Within DFT-r2SCAN, WMo2 in Fmmm (+1.5% biaxial strain in the (001) plane) is found to have a density of states N(E) averaged over approximately EF ± 0.2 eV of 0.499 states/eV per atom, a mean magnitude of the group velocity on the Fermi surface of 7.760 10⁵ m/s, a strain energy of 10.34 meV atom⁻¹ and an average in-plane stress (tensile positive) of 6.894 GPa.

Within DFT-PBEsol, a sheet of Sn2ZrPtS4Se4 (+1.5% in-plane uniaxial strain perpendicular to the shortest lattice vector) is found to have a valence band maximum below the vacuum level of 5.85 eV.